Computed values

We ran r²SCAN on the Ta–H complex (Ta_{Hf}–H_{i}) in monoclinic hafnium dioxide in #14 (charge 0, C1 symmetry, local vibrational mode: the 2nd highest of 3) and found that its harmonic frequency shift on replacing the defect's hydrogen with deuterium is -348.9 cm-1 and its ratio of harmonic wavenumbers before and after replacing the H atom in the defect with deuterium is 1.373. We ran r²SCAN on the H–H complex (H_{i}–H_{i}) in zinc-blende Si0.5Ge0.5 (an ordered alloy, charge 0, C2v symmetry, local vibrational mode: the highest of 4, mainly a stretch of H-H) and found that its deuterium isotope shift of the vibrational frequency in the harmonic approximation (both defect H atoms replaced by D) is -1139.8 cm-1 and its harmonic frequency ratio r = ω(H,H)/ω(D,D) for the doubly deuterated defect is 1.414. When the Cl–O complex (Cl_{C}–O_{i}) in 4H-carborundum (4H polytype, charge -1, Cs symmetry, local vibrational mode: the only one found about its light atoms) is calculated with r²SCAN (remark: further local modes may be missing), the isotopic shift in harmonic frequency when the defect's ¹⁶O is replaced by ¹⁸O is -21.7 cm-1. We ran r²SCAN on B on Ga's site next to a vacancy of Ga in wurtzite GaN in P63mc (charge -3, C1 symmetry, local vibrational mode: the 2nd highest of 6 found about its light atoms, in a phonon gap) (remark: its lab check passed, but had no case like this; the defect has a further local mode, which wasn't calculated; further local modes may be missing) and found that its change in harmonic wavenumber when the defect's boron-11 atom is replaced by boron-10 is 3.3 cm-1. When the Al–H complex (Al_{Zr}–H_{i}) in monoclinic zirconium oxide (charge -2, C1 symmetry, local vibrational mode: the highest of 3) is calculated with r²SCAN, the harmonic frequency shift on replacing the defect's hydrogen with deuterium is -420.0 cm-1 and the ratio of harmonic wavenumbers before and after replacing the H atom in the defect with deuterium is 1.394. We ran r²SCAN on C on O's site next to C on Si's site in alpha-quartz SiO2 in P3221 (charge 0, C1 symmetry, local vibrational mode: the highest of 3, shared by the defect's C and C) (remark: its lab check passed, but had no case like this) and found that its ¹²C→¹³C isotope shift of the harmonic frequency with both defect C atoms substituted is -58.3 cm-1. We ran r²SCAN on interstitial H (H_{i}) in elemental silicon-I (charge -1, C3v symmetry, local vibrational mode: the highest of 2, mainly a stretch of Si-H) (remark: may depend on the cell's size and k-points; rough, as the stretch pulls hard on its neighbours) and found that its harmonic frequency shift on replacing the defect's hydrogen with deuterium is -315.5 cm-1 and its ratio of harmonic wavenumbers before and after replacing the H atom in the defect with deuterium is 1.398. We ran r²SCAN on the B–B complex (BMg–BMg) in periclase (magnesia) (charge 0, C2 symmetry, local vibrational mode: the 5th highest of 6) (remark: its lab check passed, but had no case like this; the structure may be metastable in r2SCAN; may lie within the host's longitudinal optical band) and found that its isotopic shift of the harmonic frequency on replacing both ¹¹B atoms of the defect with ¹⁰B is 17.4 cm-1. When substitutional B (BGe) in diamond-cubic germanium in #227 (at the measured lattice, charge -1, Td symmetry, local vibrational mode: the only one, 3-fold degenerate) is calculated with r²SCAN, the change in harmonic wavenumber when the defect's boron-11 atom is replaced by boron-10 is 24.2 cm-1. We ran r²SCAN on the Ga–H complex (Ga_{Hf}–H_{i}) in ordered Hf0.5Zr0.5O2 in #7 (polar orthorhombic phase, Hf and Zr in alternate (001) planes, charge 0, C1 symmetry, local vibrational mode: the 2nd highest of 2, a bend or wag of H across its bond to O) and found that its harmonic frequency shift on replacing the defect's hydrogen with deuterium is -299.7 cm-1, its ratio of harmonic wavenumbers before and after replacing the H atom in the defect with deuterium is 1.373 and its harmonic wavenumber shift Δν for ¹⁸O-for-¹⁶O substitution at one oxygen atom 0.98 Å from the defect's hydrogen is -1.6 cm-1. When the N–H complex (N_{Se}–H_{i}) in 2H-tungsten(IV) selenide in #194 (2H polytype, at the measured lattice, charge 0, C3v symmetry, local vibrational mode: the 3rd highest of 5) is calculated with r²SCAN, the harmonic frequency shift on replacing the defect's hydrogen with deuterium is -18.8 cm-1, the ratio of harmonic wavenumbers before and after replacing the H atom in the defect with deuterium is 1.033 and the isotopic shift in harmonic frequency on replacing the defect's ¹⁴N with ¹⁵N is -17.7 cm-1. When the Mg–Ti complex (MgSi–TiSi) in beta-trisilicon tetranitride (charge -2, C1 symmetry, local vibrational mode: the highest of 4, mostly of atoms other than the defect's Mg) is calculated with r²SCAN, the harmonic ¹⁴N → ¹⁵N isotope shift for an N atom 1.94 Å from the defect Mg atom is -30.4 cm-1. We ran r²SCAN on the Al–N complex (AlGa–NO) in indium gallium zinc oxide in #10 (Ga and Zn ordered in rows, charge +2, C1 but nearly Cs symmetry, local vibrational mode: the 3rd highest of 4 found about its light atoms, shared by the defect's Al and N) (remark: its lab check passed, but had no case like this; the defect has a further local mode, which wasn't calculated) and found that its isotopic shift in harmonic frequency on replacing the defect's ¹⁴N with ¹⁵N is -9.9 cm-1. When C on Al's site next to F on O's site in alpha-Al2O3 in R-3c (charge 0, C1 symmetry, local vibrational mode: the highest of 2) is calculated with r²SCAN (remark: its lab check passed, but had no case like this), the harmonic isotopic shift Δν relative to ¹²C on ¹³C labeling of the defect's C atom is -28.2 cm-1. We ran r²SCAN on the C–H complex (C_{N}–H_{i}) in disilicon dinitride oxide in #36 (charge 0, C1 symmetry, local vibrational mode: the only one, mainly a stretch of C-H) and found that its harmonic frequency shift on replacing the defect's hydrogen with deuterium is -795.8 cm-1, its ratio of harmonic wavenumbers before and after replacing the H atom in the defect with deuterium is 1.365 and its harmonic isotopic shift Δν relative to ¹²C on ¹³C labeling of the defect's C atom is -8.1 cm-1. When the N–Si complex (NO–SiIn) in bixbyite indium sesquioxide (charge +3, C1 symmetry, local vibrational mode: the 4th highest of 6, mostly of atoms other than the defect's N and Si) is calculated with r²SCAN (remark: its lab check passed, but had no case like this), the isotopic shift in harmonic frequency on replacing the defect's ¹⁴N with ¹⁵N is -1.2 cm-1.